Calculations on Cu/Cu(100) (ε = +2%, T = 365 K, F = 0.02 ML/s) with PBE hop and exchange barriers with kinetic Monte Carlo yield an atoms swapped into the seed of 0.0 %.

Measurements on KCaF3 (Pnma) find a density of 2.67 g/cm³ (single crystal, laser host, lightly Yb-doped). With r2SCAN meta-GGA, we obtain for orthorhombic potassium calcium trifluoride in Pnma a density of 2.73 g/cm³, an energy above competing phases of 1 meV/atom and a cohesive energy of 4.83 eV/atom.